Simulation summary

Calculations on the dissociation of adsorbed RuO₄ into adsorbed RuO₃ and O on NH-precovered Ru(101̄5) (8.9 NH per nm²) (in-plane cell area 1.35 nm²) with r2SCAN+rVV10//rev-vdW-DF2 (remark: the same calculation in rev-vdW-DF2 missed its lab check on clean surfaces' barriers; the layer rearranges into a higher form than its reference, and a lower one may exist; no saddle, as the path falls straight to the products; further bonds break past the saddle) yield an energy of the proposed path's top above the adsorbed reactant of 0.15 eV and an energy of the proposed path's top relative to the gas-phase reactant of -5.03 eV.
With r2SCAN, we obtain for an isolated In atom dissolved in a-SiOₓ of composition x = 1.75 (charge +1, Fermi level at the gap centre, ⟨lowest-energy site⟩ averaged over the simulation cells) (remark: not checked against measurements; the glass is a bond-switching model) a solution energy (against bulk In) of 1.14 eV and a solution energy (against a free In atom) of -1.26 eV.